## RbUCl5 (C2/c)
r2SCAN+U results
Rb 4p electron count per atom (filled states): 6.0
centroid of the occupied Rb 4p PDOS (E_VBM = 0): -9.52 eV
U 6d electron count per atom (filled states): 2.1
U 5f electron count per atom (filled states): 2.8
centroid of the occupied U 5f PDOS (E_VBM = 0): -0.66 eV
Cl 3p electron count per atom (filled states): 5.4

## AlCmO3 (R-3c)
DFT-r2SCAN results
conduction-band effective mass: 14.00 m_0

## EuAl2Cl8 (P2/c)
r2SCAN+rVV10 shifted to the HSE06 gap results
n (λ = 589 nm, E at 4° to a): 1.65
refractive index approximately perpendicular to (001) at a wavelength of 589 nm: 1.66
refractive index n along [010] at λ = 589 nm: 1.67

## AgPbInCl6 (P-31c)
r2SCAN+rVV10 results
avg. Bader charge (Ag): 0.64 e
avg. Bader charge (Pb): 1.37 e
avg. Bader charge (In): 1.75 e
avg. Bader charge (Cl): -0.63 e

## Ti5MnFe4 (P4/mmm)
DFT-r2SCAN results
reflectivity for light of wavelength 450 nm: 58 %
reflectivity for light of wavelength 550 nm: 58 %
reflectivity for light of wavelength 633 nm: 58 %
reflectivity for light of wavelength 650 nm: 58 %

## Y6Pd2Al (Immm)
DFT-r2SCAN results
hyperbolic window width: 0.00 eV
average interband contribution to Im(ε) in the 800–2500 nm range: 39

## Tl2CaBr4 (Pbam)
r2SCAN+rVV10 results
convex hull distance ΔE_hull: 14 meV/atom
energy of cohesion: 3.37 eV atom⁻¹
calculated density: 5.37 g/cc
energy of formation including the spin-orbit interaction: -1.483 eV atom⁻¹

## Pd5In2Ga (Pbam)
DFT-r2SCAN results
average interband contribution to Im(ε) in the 800–2500 nm range: 53

## C3H4N4Na2O7 (C2/c)
r2SCAN+rVV10 results
elastic shear modulus: 11.4 GPa
elastic modulus (E): 30.4 GPa
lateral contraction ratio ν: 0.33
calculated density: 2.06 g/cc
hydrostatic bulk modulus: 27.8 GPa
elastic anisotropy index Aᵁ: 3.0

## Li10ZnP4S16 (P1)
DFT-HSE06 results
computed E_gap: 3.83 eV

## Rb3K2NpO6 (C2/m)
DFT-r2SCAN results
average Bader volume of Rb: 25.9 Å³
average Bader volume of K: 19.4 Å³
average Bader volume of Np: 13.4 Å³
average Bader volume of O: 16.7 Å³

## La5Pt2O12 (C2/m)
DFT-r2SCAN results
avg. Bader charge (La): 2.16 e
avg. Bader charge (Pt): 1.69 e
avg. Bader charge (O): -1.18 e